* H interstitial near the o-HfO2(100)/a-SiO2 interface, 2.8 Å deep in the amorphous SiO2 measured from interface #2, number of bonds: 1 to O for charge +1 e, 1 to Hf and 1 to Si for charge -1 e: TASK (remark: one site in one model; its depth differs with its charge; the same calculation in HSE06 missed its lab check) ε(+1/-1) above the valence band of orthorhombic-phase HfO2 3.76 eV